formula; space group; system; method; remark; ⁹¹Zr anisotropic hyperfine coupling constant b (A∥ = a + 2b) [MHz]
monoclinic zirconium(IV) oxide; P2_1/c; Zr vacancy, charge -3, spin 1/2, about C1 symmetry, nucleus: Zr with 7 O at 2.06 to 2.28 Å, 4.08 Å from the atom with the most spin; DD-PBE0 on HSE06 geometries; "this charge is never the stable one; the isotropic part lacks core polarization"; -3.04